palladium at the Σ13 (510)[001] symmetric tilt boundary of face-centered cubic Cu, substitutional at the most compressed Cu site, one solute per 0.98 nm² / r2SCAN (remark: this method missed its lab check) / energy change on moving the solute from a substitutional site in bulk Cu to the segregation site: 0.44 eV